Calculated properties

Formula & Symmetry & System & Functional & Result \\
\hline
NaCl-type SbAl & - & - & LDA & electronic DOS in a window of about ±0.4 eV centered on the Fermi energy 0.507 states/eV per atom \\
W3Te4 & P6_3/m & -1.5% [1-100] uniaxial strain & SOGGA & electronic DOS in a window of about ±0.4 eV centered on the Fermi energy 0.548 states/eV per atom; energy relative to the unstrained structure 1.767 meV per atom; σ (uniaxial, tension positive) -1.665 GPa \\
Pt3STe5 & R3 & - & r²SCAN & electronic DOS in a window of about ±0.4 eV centered on the Fermi energy 0.347 states/eV per atom \\
La3Y3Zn3AlSn2 & Imm2 & - & HSE06 & electronic DOS in a window of about ±0.4 eV centered on the Fermi energy 0.476 states/eV per atom \\
Mg2Y6GaSi3 & I4mm & - & r²SCAN+D3(BJ)-ATM & electronic DOS in a window of about ±0.4 eV centered on the Fermi energy 0.711 states/eV per atom \\
Pb3W2N6 & I4/mmm & - & HSE06 & electronic DOS in a window of about ±0.4 eV centered on the Fermi energy 0.068 states/eV per atom \\
WTiMo2Te8 & Pmm2 & under 0.5 GPa & HSE03+SOC & electronic DOS in a window of about ±0.4 eV centered on the Fermi energy 0.349 states/eV per atom \\
Ga6Sb5N & P31m & - & r²SCAN & electronic DOS in a window of about ±0.4 eV centered on the Fermi energy 0.061 states/eV per atom; GaN–GaSb mixing energy (P63mc endmembers as reference) 137.6 meV per atom \\
Sc6In3P2N & C2/m & - & LDA & electronic DOS in a window of about ±0.4 eV centered on the Fermi energy 0.540 states/eV per atom \\
HgSb2 & P-3m1 & - & WC & electronic DOS in a window of about ±0.4 eV centered on the Fermi energy 0.331 states/eV per atom \\
Y6P3TeSe2 & C2/m & on the lattice of Sc6P3TeSe2 & r²SCAN+D3(BJ) & electronic DOS in a window of about ±0.4 eV centered on the Fermi energy 0.281 states/eV per atom \\
InGaAl2N3As & Pm & - & GGA-PBEsol & electronic DOS in a window of about ±0.4 eV centered on the Fermi energy 0.145 states/eV per atom; highest Γ-point phonon frequency of the simulation cell 584.9 cm^-1; Ga2Al2N3As–In2Al2N3As mixing energy (Pm endmembers as reference) 45.19 meV per atom \\